DFT results

| Compound | Case | Functional | Remark | Result |
|---|---|---|---|---|
| trimethylsilylated α-cristobalite SiO2(101) (2.4 OSiMe3/nm², 2.4 OH/nm²) | C atom (in a molecule with no bond to the surface; bonded to H, 2 C and Hf; one of 8 alike) of intact adsorbed Hf(MeCp)2Me(OMe), 0.61 nm⁻² coverage | r2SCAN+rVV10 | one of several forms of this termination | bond length C-H 1.08 Å; shortest bond length C-C 1.40 Å; longest bond length C-C 1.42 Å; bond length C-Hf 2.53 Å; height above the adsorbate-free surface's top heavy atom 3.1 Å |
| clean (0001) surface of β-Si3N4 | C atom (in C5H5; bonded to H and 2 C; one of 4 alike) of reacted MgCp2 (split into C5H5Mg (on N and Si) and C5H5 (on Si)), 0.67 nm⁻² coverage | r2SCAN+rVV10 | the surface is metastable, as it has a lower form; other products may be lower | bond length C-H 1.08 Å; shortest bond length C-C 1.35 Å; longest bond length C-C 1.45 Å; height above the adsorbate-free surface's top heavy atom 3.8 Å |
| (0001)-oriented α-Al2O3 with its surface hydroxylated to 15.3 bridging OH per nm² | C atom (in a molecule with no bond to the surface; bonded to 2 H, N and C; one of 4 alike) of intact adsorbed SiH2(NEt2)2, 0.73 nm⁻² coverage | r2SCAN+rVV10 | - | bond length C-H 1.10 Å; bond length C-N 1.46 Å; bond length C-C 1.53 Å; height above the adsorbate-free surface's top heavy atom 3.1 Å |
| Ru(0001) with 1 ML of H in fcc sites | C atom (in a molecule with no bond to the surface; bonded to 3 H and O; 3.7 Å above the adsorbate-free surface's top heavy atom; one of 3 alike) of intact adsorbed Hf(OMe)4, 0.99 nm⁻² coverage | r2SCAN+rVV10 | - | bond length C-H 1.10 Å; bond length C-O 1.39 Å |
| Si(100)-(2×1), with one H on each dimer atom | C atom (in C5H12CuNO; bonded to 3 H and C) of the adsorbed product of the step Si-H* + Cu(dmap)2 → Si-Cu(dmap)* + Hdmap (dmap = 1-dimethylamino-2-propoxo), coverage 0.85 per nm² | r2SCAN+rVV10 | the product may have lower forms | bond length C-H 1.09 Å; bond length C-C 1.53 Å; height above the adsorbate-free surface's top heavy atom 3.6 Å |
| AlN(10-10) surface with every topmost Al capped by one OH and every topmost N by one H | C atom (bonded to 3 H and In; one of 3 alike) of intact adsorbed InMe3, 1.08 nm⁻² coverage | r2SCAN+rVV10 | the surface is metastable, as it has a lower form | bond length C-H 1.09 Å; bond length C-In 2.19 Å; height above the adsorbate-free surface's top heavy atom 1.8 Å |
| bare Mo(110) surface | C atom (bonded to H, 2 C and Ru, and to Mo of the surface) of intact adsorbed Ru(EtCp)2, 0.89 nm⁻² coverage | r2SCAN+rVV10 | partly dissociated, with a bond stretched by over 18% | bond length C-H 1.09 Å; shortest bond length C-C 1.51 Å; longest bond length C-C 1.55 Å; bond length C-Ru 2.23 Å; bond length C-Mo (to the surface) 2.23 Å; height above the adsorbate-free surface's top heavy atom 2.3 Å |
| bare Cu(111) | C atom (bonded to H and 2 C, and to Cu of the surface; one of 3 alike) of intact adsorbed (1,3-cyclohexadiene)(methylcyclopentadienyl)iridium, coverage 0.67 per nm² | r2SCAN+rVV10 | partly dissociated, with a bond stretched by over 18% | bond length C-H 1.08 Å; shortest bond length C-C 1.39 Å; longest bond length C-C 1.48 Å; bond length C-Cu (to the surface) 2.29 Å; height above the adsorbate-free surface's top heavy atom 2.4 Å |
| hydroxylated monoclinic HfO2(-111), with 2.3 terminal OH and 2.3 bridging OH per nm² | C atom (in C3H8AlO2; bonded to 3 H and C; one of 2 alike) of the adsorbed product of the step O-AlMe(OiPr)* + H2O → O-Al(OH)(OiPr)* + CH4 (earlier: AlMe2(OiPr) monomer binds at O-H and loses Me as CH4), coverage 0.76 per nm² | r2SCAN+rVV10 | the product may have lower forms | bond length C-H 1.09 Å; bond length C-C 1.51 Å; height above the adsorbate-free surface's top heavy atom 1.8 Å |
| bare Pt(111) surface | C atom (in CH3; bonded to 3 H, and to Pt of the surface) of the adsorbed product of the step OMe* → O* + CH3* (earlier: OMe is adsorbed alone), 0.94 nm⁻² coverage | r2SCAN+rVV10 | the program warned about the relaxation's electronic state; the product may have lower forms | bond length C-H 1.09 Å; bond length C-Pt (to the surface) 2.06 Å; height above the adsorbate-free surface's top heavy atom 2.4 Å |
| clean (010)-oriented NiSi surface (Pnma convention, b shorter than a and c) | C atom (bonded to H and 2 C, and to Si of the surface) of adsorbed MgCp2 (with a ligand detached from its metal), 0.89 nm⁻² coverage | r2SCAN+rVV10 | the thin slab distorts; the surface is metastable, as it has a lower form; partly dissociated, with a bond stretched by over 18%; at best metastable, as a reacted form is lower | bond length C-H 1.09 Å; shortest bond length C-C 1.46 Å; longest bond length C-C 1.49 Å; bond length C-Si (to the surface) 2.00 Å; height above the adsorbate-free surface's top heavy atom 2.0 Å |
| bare β-Ga2O3(010) | C atom (bonded to 3 H and C; C-C 1.49 Å) of intact adsorbed acetylacetone (enol), coverage 0.73 per nm² | r2SCAN+rVV10 | the surface is metastable, as it has a lower form; at best metastable, as a reacted form is lower; a bond of the surface opens | bond length C-H 1.09 Å; height above the adsorbate-free surface's top heavy atom 2.8 Å |